Compound; Space group; Case; Method; Result
4H-SiC; -; Si-C pair (Si_C–C_Si), 4H polytype, charge +1, spin 1/2, on the hexagonal site of C and the quasi-cubic site of Si, about Cs symmetry, nucleus: C with 4 Si at 1.87 to 1.91 Å, 3.11 Å from the atom with the most spin, mean of 2 alike; DD-PBE0 on HSE06 geometries; "isotropic ¹³C hyperfine coupling a 16.1 MHz; axial ¹³C hyperfine coupling b (A∥ = a + 2b) 12.2 MHz; net spin on the atom (in its Voronoi cell) 0.111 electrons"
C; No. 227; O-Mg pair (O_C–Mg_C), charge +2, spin 1, about C3v symmetry, nucleus: C with 4 C at 1.53 to 1.55 Å, 2.33 Å from the atom with the most spin, mean of 6 alike; HSE06; "isotropic ¹³C hyperfine coupling a 11.0 MHz; axial ¹³C hyperfine coupling b (A∥ = a + 2b) 2.58 MHz; net spin on the atom (in its Voronoi cell) 0.036 electrons; net s spin on the atom (in its PAW sphere) 0.004 electrons; net p spin on the atom (in its PAW sphere) 0.024 electrons"